Simulation summary

| formula | space group | system | theory | frequency of the lowest Γ-point optical mode (negative values denote imaginary frequencies) [1/cm] |
|---|---|---|---|---|
| Y2ScGaN4 | Pmmm | on the lattice of Y2ScInN4 | PET-MAD-S 1.6 (machine-learned potential) | -193.5 |